Computed values

## Ca6AsN2I3 [C2/m]
r2SCAN with spin–orbit coupling results
spin splitting of the valence band: 0.00 meV
valence-band spin-splitting coefficient α: 0.00 eV Å
conduction-electron spin splitting: 0.00 meV
CB spin-splitting coefficient α: 0.00 eV Å

## C9H14BrNO [Cc]
r2SCAN+rVV10 results
formation energy from the elements: -0.14 eV atom⁻¹

## MnZrTe3 [P21/m]
DFT-HSE06 results
computed Eg^dir: 0.52 eV

## Sc4AsP2S [P2/m]
DFT-r2SCAN results
average interband ε₂ between 800 and 2500 nm: 3.3

## BaLaGaS4 [P2_1/m]
r2SCAN+rVV10 results
remark: elastically unstable
density ρ: 4.39 g/cm^3

## MgAlCrS4 [Imma]
DFT-r2SCAN results
volume per atom: 18.6 A^3/atom

## BiPtSe [P3m1]
DFT-r2SCAN results
⟨V_Bader⟩(Bi): 25.3 Å3
⟨V_Bader⟩(Pt): 21.7 Å3
⟨V_Bader⟩(Se): 23.7 Å3

## Sc3Mg2Pd [Cmmm]
DFT-r2SCAN results
unscreened Drude ħω_p: 2.68 eV
minimum principal-axis bare plasma energy ħω_p,min: 2.28 eV
lowest plasmon energy: 12.24 eV
−ε1/ε2 at 633 nm: 0.35
fraction of incident sunlight absorbed by an opaque specimen: 41 %
visible transmittance T_vis at a film thickness of 10 nm: 33 %